Computed values

r2SCAN+rVV10 predicts that Ca3 Cl6 P8 Si8 in P312 has a volume of 24.3 Å³ per atom.
r2SCAN+rVV10 predicts that Y3NCl6 in P-1 has a calculated least direct gap of 4.08 eV.
DD-r2SCANH with spin-orbit coupling gives Li1 Lu1 O8 W2 in P2/c a calculated band gap of 5.96 eV.
PBEsol+U predicts that Ca2 Ni1 O6 Sb1 in P-1 has a static permittivity of 21.8.
DFT-r2SCAN predicts that O4 Sr2 Tc1 in I4/mmm has a volume of 13.9 Å³ per atom.
rev-vdW-DF2 gives tetragonal bismuth oxyiodide a net moment of 0.00 μB per atom.
r2SCAN+rVV10 gives Ba2 I6 Sr1 in P-3 a density of 5.00 g/cm³ and a cohesive energy of 3.72 eV/atom.
DFT-r2SCAN predicts that Cs1 Cu3 Se2 in C2/m has a density of 6.15 g/cm³, an energy above competing phases of 29 meV/atom and a cohesive energy of 3.42 eV/atom.
r2SCAN+U predicts that Ra2TiReO6 in P4mm has a density of 9.61 g/cm³ and an energy above competing phases of 27 meV/atom.
DFT-PBE predicts that CeScOs2Si4 in Immm has a net moment of 0.00 μB per atom.
DFT-r2SCAN predicts that CoIr2S4 in Fd-3m has a largest atomic moment of 2.18 μB, a magnetisation of 0.00 T and a lead of parallel spins over the best other order of -71 meV per magnetic atom.
DFT-r2SCAN predicts that In2 Pt1 Sr1 in Cmcm has a volume of 24.6 Å³ per atom.
DFT-r2SCAN gives scheelite-type KLaMo₂O₈ in I-4 a density of 4.66 g/cm³, an energy above competing phases of -36 meV/atom and a cohesive energy of 5.87 eV/atom.
r2SCAN+rVV10 predicts that Cd3 Ga1 Sb3 in Cm has a density of 6.20 g/cm³, an energy above competing phases of 140 meV/atom, a cohesive energy of 2.17 eV/atom and a states at Fermi level of 0.24 per eV per atom.
DFT-r2SCAN gives LuMgTl in P-62m a shear modulus of 46.5 GPa and a Young's modulus of 112 GPa.
DFT-r2SCAN predicts that MnRhTe in F-43m has a net moment of 1.37 μB per atom.
DFT-r2SCAN predicts that K1 Sb4 Tl1 Zn4 in Pmc2₁ has an energy of formation of -0.17 eV per atom.
DFT-PBE gives B2 O7 Si2 in C2 a density of 2.37 g/cm³, an energy above competing phases of 15 meV/atom and a cohesive energy of 6.53 eV/atom.
DFT-HSE06 gives Na3AgO2 in Ibam a calculated band gap of 2.28 eV.
DFT-PBEsol gives AlVO4 in F-43m a density of 1.87 g/cm³.
r2SCAN+U gives F8 H2 Mn5 in Pbcn a calculated band gap of 3.54 eV.
r2SCAN+rVV10 gives disulfur dichloride in Fdd2 a volume of 28.7 Å³ per atom.
PBE+U linear response gives LiAlV4O6 in C2/m (transition: Néel) a Curie-Weiss temperature by linear response of -1395 K.
r2SCAN+U predicts that As2 Fe2 K2 O9 in P-1 has a volume of 14.0 Å³ per atom.
r2SCAN+rVV10 gives monoclinic niobium ditelluride a net moment of 0.00 μB per atom.
DD-r2SCANH predicts that F4 O4 Si3 in P2₁2₁2₁ has a calculated band gap of 11.96 eV.
DFT-r2SCAN predicts that calcium titanate in P6₃/mmc has a net moment of 0.00 μB per atom.
r2SCAN+U predicts that Cr1 O3 Sr2 in Immm has a volume of 14.8 Å³ per atom.
DFT-r2SCAN gives AgP2O6 in P21 an energy of formation of -1.76 eV per atom.
DD-r2SCANH with spin-orbit coupling gives Bi1 La1 O2 Te1 in I4mm an excess of the least direct gap over the band gap by DD-r2SCANH of 0.16 eV.
DFT-r2SCAN predicts that Ba1 O6 Pu1 Rb2 in R-3 has an energy of formation of -2.29 eV per atom.
r2SCAN+D4, harmonic gives LiGeI3 in P3m1 a lowest optical phonon at Γ (negative if imaginary) by r2SCAN of 19 cm⁻¹, a highest phonon at Γ without the LO shift by r2SCAN of 347 cm⁻¹, a lowest phonon among the waves that double the cell (negative if imaginary) by r2SCAN of -5 cm⁻¹ and a top of the phonon spectrum by r2SCAN of 381 cm⁻¹.